Mo1 O6 W1 (No. 35), uniaxial strain ∥ [100]: +2% by PBE (remark: doubtful) -> average electron effective mass 0.49 m0
B$_{6}$O (boron suboxide) (No. 166) by PBEsol+D3(BJ) -> average electron effective mass 0.34 m0
Hf1 O6 Pb2 Ti1 (No. 123) by LDA (remark: doubtful) -> average electron effective mass 0.70 m0
K3 Na1 O6 Te2 (No. 147), -2.4% equibiaxial strain in (0001) by optB86b-vdW -> average electron effective mass 1.17 m0
Al1 In2 O6 Sc1 (No. 146), uniaxially strained by +2% along [0001], zero transverse strain by PBE -> average electron effective mass 0.31 m0
rock-salt strontium oxide by TPSS -> average electron effective mass 0.51 m0; vs measured: electron mass = 0.77 m_e (polaron, Hall mobility)
Li16 N8 Nb2 O1 (No. 148), -1.6% equibiaxial strain in (0001) by PBE -> average electron effective mass 1.04 m0
Nb1 O5 Ta1 (No. 10), +2.4% equibiaxial strain in (001) by optB88-vdW (remark: doubtful) -> average electron effective mass 1.28 m0
Ga1 In1 N2 (No. 156), +2.4% biaxial strain in (0001), no Poisson relaxation by PBEsol (remark: doubtful: the gap is so narrow that the bands may be inverted) -> average electron effective mass 0.04 m0
rhombohedral Al4C3 (R-3m), +2.4% uniaxial strain along [1-100] by revPBE+D3(BJ) -> average electron effective mass 0.32 m0
TlPbI$_{3}$ (thallium lead iodide) (No. 221), under 4 GPa pressure by PBEsol -> average electron effective mass 0.10 m0
Al2 As2 Ga1 P1 (No. 8), -1.5% equibiaxial strain in (001) by PBEsol -> average electron effective mass 0.33 m0